Crystal  Case  Functional  Remark  Result
SiO2(101) (α-cristobalite, single SiOH: 4.9 nm⁻²)  C atom (in a molecule with no bond to the surface; bonded to O and Co; one of 2 alike) of intact adsorbed CoCp(CO)2, adsorbed at a surface density of 0.61 × 10¹⁴ per cm²  PBEsol ΔSCF on r²SCAN+rVV10 geometries  its lab check passed, but had no case like this  C 1s binding energy (referenced to the vacuum level of the adsorbate-free surface, calibrated to one measured line) 293.20 eV
Ru(0001) (clean surface)  C atom (bonded to 3 H and C) of intact adsorbed acetylacetone (enol), adsorbed at a surface density of 0.99 × 10¹⁴ per cm²  RPBE ΔSCF on r²SCAN+rVV10 geometries  its lab check passed, but had no case like this  carbon 1s electron binding energy below the Fermi level after calibration against a single experimental peak 284.78 eV
Mo(110) (clean surface)  C atom (bonded to 3 H and Al, and to Mo of the surface) of intact adsorbed AlMe2(OiPr), adsorbed at a surface density of 0.89 × 10¹⁴ per cm²  PBEsol ΔSCF on r²SCAN+rVV10 geometries  its lab check passed, but had no case like this; at best metastable, as a reacted form is lower  carbon 1s electron binding energy below the Fermi level after calibration against a single experimental peak 283.59 eV